crystal & symmetry & system & theory & result \\
\hline
Sc2AlN3 & I4/mmm & - & PET-OMAD-S (machine-learned potential) & volume per atom 10 Å3/atom \\
HfSSe & #156 & free-standing 2D crystal, 2-layer & hybrid DFT (HSE06) & computed E$_{gap}$ 1.3 eV \\